Relaxed structures from a DFT study of CHNC adsorbed on Al/Ru-terminated RuAl(110)

They can include metastable forms and reference structures, such as a clean host or a free molecule. Learned potentials proposed many of the starting structures, and made any amorphous part.

A slab (Al32C2HNRu32), relaxed in rev-vdW-DF2 with the first 32 atoms held:
68
Lattice="10.3674 0 0 -3.4558 9.7744 0 0 0 22.5" pbc="T T F"
Ru 0.864 1.222 6
Al 3.456 1.222 6
Ru 6.048 1.222 6
Al 8.639 1.222 6
Al 0 3.665 6
Ru 2.592 3.665 6
Al 5.184 3.665 6
Ru 7.776 3.665 6
Ru -0.864 6.109 6
Al 1.728 6.109 6
Ru 4.32 6.109 6
Al 6.912 6.109 6
Al -1.728 8.553 6
Ru 0.864 8.553 6
Al 3.456 8.553 6
Ru 6.048 8.553 6
Al 0 0 8.116
Ru 2.592 0 8.116
Al 5.184 0 8.116
Ru 7.776 0 8.116
Ru -0.864 2.444 8.116
Al 1.728 2.444 8.116
Ru 4.32 2.444 8.116
Al 6.912 2.444 8.116
Al -1.728 4.887 8.116
Ru 0.864 4.887 8.116
Al 3.456 4.887 8.116
Ru 6.048 4.887 8.116
Ru -2.592 7.331 8.116
Al 0 7.331 8.116
Ru 2.592 7.331 8.116
Al 5.184 7.331 8.116
Ru 0.847 1.224 10.222
Al 3.415 1.207 10.222
Al 8.631 1.211 10.216
Ru 6.053 1.255 10.175
Al -0.002 3.668 10.234
Ru 2.598 3.653 10.201
Al 5.186 3.691 10.215
Ru 7.779 3.663 10.21
Ru -0.873 6.116 10.205
Al 1.716 6.082 10.17
Ru 4.318 6.13 10.214
Al 6.915 6.1 10.215
Ru 0.871 8.524 10.216
Ru 6.049 8.546 10.228
Al -1.717 8.58 10.241
Al 3.469 8.57 10.241
Al 5.118 0.131 12.114
Al 6.885 2.447 12.344
Ru 9.452 2.384 12.309
Al 1.672 2.452 12.336
Ru 4.279 2.493 12.281
Ru 0.919 4.932 12.293
Al 3.506 4.861 12.342
Ru 6.083 4.891 12.314
Ru -2.57 7.321 12.3
Al -0.007 7.327 12.338
Al 5.247 7.31 12.319
Al -3.431 9.758 12.348
Al -1.678 4.863 12.357
Ru 2.632 7.263 12.356
Ru 2.693 0.001 12.516
Ru 4.213 9.721 12.488
C 2.723 8.832 13.558
C 0.464 9.499 14.128
N 1.739 9.19 14.366
H -0.115 9.734 15.04

A slab (Al32C2HNRu32), relaxed in rev-vdW-DF2 with the first 32 atoms held:
68
Lattice="10.3674 0 0 -3.4558 9.7744 0 0 0 22.5" pbc="T T F"
Ru 0.864 1.222 6
Al 3.456 1.222 6
Ru 6.048 1.222 6
Al 8.639 1.222 6
Al 0 3.665 6
Ru 2.592 3.665 6
Al 5.184 3.665 6
Ru 7.776 3.665 6
Ru -0.864 6.109 6
Al 1.728 6.109 6
Ru 4.32 6.109 6
Al 6.912 6.109 6
Al -1.728 8.553 6
Ru 0.864 8.553 6
Al 3.456 8.553 6
Ru 6.048 8.553 6
Al 0 0 8.116
Ru 2.592 0 8.116
Al 5.184 0 8.116
Ru 7.776 0 8.116
Ru -0.864 2.444 8.116
Al 1.728 2.444 8.116
Ru 4.32 2.444 8.116
Al 6.912 2.444 8.116
Al -1.728 4.887 8.116
Ru 0.864 4.887 8.116
Al 3.456 4.887 8.116
Ru 6.048 4.887 8.116
Ru -2.592 7.331 8.116
Al 0 7.331 8.116
Ru 2.592 7.331 8.116
Al 5.184 7.331 8.116
Ru 0.864 1.217 10.199
Al 3.451 1.23 10.217
Ru 6.046 1.223 10.21
Al 8.64 1.23 10.21
Al -0.004 3.655 10.225
Ru 2.576 3.676 10.233
Al 5.174 3.667 10.217
Ru 7.763 3.659 10.194
Ru -0.859 6.105 10.228
Al 1.736 6.116 10.225
Ru 4.324 6.111 10.199
Al 6.915 6.125 10.229
Al -1.742 8.544 10.229
Al 3.448 8.55 10.21
Ru 0.866 8.566 10.195
Ru 6.039 8.559 10.22
Al 5.183 0.011 12.347
Al 1.716 2.411 12.341
Ru 4.316 2.446 12.303
Al 6.901 2.441 12.347
Ru 9.483 2.406 12.303
Al 8.629 4.849 12.278
Al 3.483 4.909 12.341
Ru 6.052 4.878 12.297
Al 5.201 7.322 12.319
Al 0.032 7.353 12.279
Ru 2.619 7.362 12.303
Al -3.442 9.76 12.32
Ru -0.854 9.772 12.297
Ru 4.324 9.771 12.286
Ru 0.882 4.874 12.458
Ru -2.545 7.296 12.508
C 0.021 5.479 13.964
C -1.849 6.794 14.27
N -0.803 6.057 14.735
H -2.466 7.221 15.083

A slab (Al32C2HNRu32), relaxed in rev-vdW-DF2 with the first 32 atoms held:
68
Lattice="10.3674 0 0 -3.4558 9.7744 0 0 0 22.5" pbc="T T F"
Ru 0.864 1.222 6
Al 3.456 1.222 6
Ru 6.048 1.222 6
Al 8.639 1.222 6
Al 0 3.665 6
Ru 2.592 3.665 6
Al 5.184 3.665 6
Ru 7.776 3.665 6
Ru -0.864 6.109 6
Al 1.728 6.109 6
Ru 4.32 6.109 6
Al 6.912 6.109 6
Al -1.728 8.553 6
Ru 0.864 8.553 6
Al 3.456 8.553 6
Ru 6.048 8.553 6
Al 0 0 8.116
Ru 2.592 0 8.116
Al 5.184 0 8.116
Ru 7.776 0 8.116
Ru -0.864 2.444 8.116
Al 1.728 2.444 8.116
Ru 4.32 2.444 8.116
Al 6.912 2.444 8.116
Al -1.728 4.887 8.116
Ru 0.864 4.887 8.116
Al 3.456 4.887 8.116
Ru 6.048 4.887 8.116
Ru -2.592 7.331 8.116
Al 0 7.331 8.116
Ru 2.592 7.331 8.116
Al 5.184 7.331 8.116
Ru 0.847 1.178 10.149
Al 3.468 1.235 10.225
Ru 6.028 1.243 10.243
Al 8.624 1.226 10.215
Ru 2.57 3.686 10.239
Al 5.173 3.67 10.233
Ru 7.777 3.665 10.221
Ru -0.838 6.086 10.213
Al 1.743 6.143 10.206
Ru 4.337 6.129 10.178
Al 6.921 6.116 10.222
Al -1.732 8.518 10.206
Ru 0.852 8.564 10.2
Al 3.451 8.571 10.227
Ru 6.045 8.558 10.206
Al -0.012 3.652 10.264
Al 1.685 2.234 12.137
Al 5.194 0.033 12.34
Ru 7.798 0.053 12.314
Al 6.917 2.47 12.347
Ru 6.056 4.895 12.312
Al 8.606 4.922 12.293
Al 3.502 5.01 12.263
Ru -2.593 7.343 12.316
Al 0.011 7.284 12.325
Ru 2.584 7.363 12.306
Al 5.176 7.356 12.341
Ru -0.842 9.682 12.284
Al 6.909 9.766 12.341
Ru 0.837 4.893 12.435
Ru -0.772 2.455 12.467
Ru 4.197 2.538 12.515
C 2.877 3.175 13.689
C 0.383 3.463 13.877
N 1.771 3.633 14.155
H -0.219 3.696 14.77

A slab (Al32C2HNRu32), relaxed in rev-vdW-DF2 with the first 32 atoms held:
68
Lattice="10.3674 0 0 -3.4558 9.7744 0 0 0 22.5" pbc="T T F"
Ru 0.864 1.222 6
Al 3.456 1.222 6
Ru 6.048 1.222 6
Al 8.639 1.222 6
Al 0 3.665 6
Ru 2.592 3.665 6
Al 5.184 3.665 6
Ru 7.776 3.665 6
Ru -0.864 6.109 6
Al 1.728 6.109 6
Ru 4.32 6.109 6
Al 6.912 6.109 6
Al -1.728 8.553 6
Ru 0.864 8.553 6
Al 3.456 8.553 6
Ru 6.048 8.553 6
Al 0 0 8.116
Ru 2.592 0 8.116
Al 5.184 0 8.116
Ru 7.776 0 8.116
Ru -0.864 2.444 8.116
Al 1.728 2.444 8.116
Ru 4.32 2.444 8.116
Al 6.912 2.444 8.116
Al -1.728 4.887 8.116
Ru 0.864 4.887 8.116
Al 3.456 4.887 8.116
Ru 6.048 4.887 8.116
Ru -2.592 7.331 8.116
Al 0 7.331 8.116
Ru 2.592 7.331 8.116
Al 5.184 7.331 8.116
Ru 2.628 3.695 10.15
Ru 0.838 1.235 10.238
Al 3.448 1.205 10.225
Ru 6.034 1.229 10.2
Al 8.613 1.196 10.207
Ru 7.807 3.648 10.213
Al 5.216 3.681 10.206
Ru -0.863 6.107 10.221
Al 1.719 6.121 10.215
Ru 4.314 6.109 10.206
Al 6.909 6.098 10.222
Ru 6.035 8.53 10.178
Al -1.735 8.56 10.233
Ru 0.838 8.563 10.243
Al 3.437 8.55 10.227
Al 0.009 3.68 10.264
Al 1.912 2.553 12.137
Al 6.96 2.449 12.325
Ru 4.415 2.452 12.284
Al 3.465 4.891 12.341
Ru 6.037 4.885 12.316
Al 8.598 4.906 12.293
Al -0.022 7.315 12.346
Ru 2.55 7.291 12.314
Al 5.158 7.33 12.341
Ru 7.771 7.319 12.312
Al 6.813 9.69 12.263
Al 1.703 9.752 12.34
Ru 4.288 9.772 12.306
Ru 9.491 2.466 12.437
Ru 2.465 0.083 12.514
Ru 0.886 4.796 12.467
C 1.427 1.114 13.689
C 0.324 3.369 13.877
N 0.625 2.003 14.154
H -0.095 3.858 14.772

A slab (Al32C2HNRu32), relaxed in rev-vdW-DF2 with the first 32 atoms held:
68
Lattice="10.3674 0 0 -3.4558 9.7744 0 0 0 22.5" pbc="T T F"
Ru 0.864 1.222 6
Al 3.456 1.222 6
Ru 6.048 1.222 6
Al 8.639 1.222 6
Al 0 3.665 6
Ru 2.592 3.665 6
Al 5.184 3.665 6
Ru 7.776 3.665 6
Ru -0.864 6.109 6
Al 1.728 6.109 6
Ru 4.32 6.109 6
Al 6.912 6.109 6
Al -1.728 8.553 6
Ru 0.864 8.553 6
Al 3.456 8.553 6
Ru 6.048 8.553 6
Al 0 0 8.116
Ru 2.592 0 8.116
Al 5.184 0 8.116
Ru 7.776 0 8.116
Ru -0.864 2.444 8.116
Al 1.728 2.444 8.116
Ru 4.32 2.444 8.116
Al 6.912 2.444 8.116
Al -1.728 4.887 8.116
Ru 0.864 4.887 8.116
Al 3.456 4.887 8.116
Ru 6.048 4.887 8.116
Ru -2.592 7.331 8.116
Al 0 7.331 8.116
Ru 2.592 7.331 8.116
Al 5.184 7.331 8.116
Ru 0.89 1.237 10.173
Al 3.471 1.232 10.214
Ru 6.062 1.228 10.208
Al 8.643 1.235 10.249
Al -0.013 3.659 10.234
Ru 2.584 3.672 10.213
Al 5.172 3.671 10.213
Ru 7.765 3.657 10.22
Ru -0.873 6.106 10.23
Al 1.722 6.113 10.23
Ru 4.322 6.103 10.198
Al 6.923 6.114 10.23
Al -1.724 8.53 10.227
Al 3.439 8.536 10.172
Ru 0.855 8.561 10.2
Ru 6.027 8.552 10.227
Al 0.08 0.047 12.143
Ru 2.644 0.003 12.291
Al 5.16 0.05 12.33
Al 1.722 2.441 12.341
Ru 4.303 2.478 12.302
Al 6.871 2.47 12.307
Ru 0.848 4.86 12.315
Ru 6.039 4.882 12.301
Al 8.632 4.854 12.348
Al 0.043 7.316 12.334
Al 5.197 7.293 12.311
Ru 2.629 7.404 12.298
Al 3.432 4.931 12.352
Ru 4.251 9.763 12.384
Ru 9.497 2.345 12.451
Ru -2.571 7.374 12.483
C 9.039 0.658 13.818
C 7.064 8.46 13.856
N 6.466 9.436 14.353
H 8.631 1.275 14.637
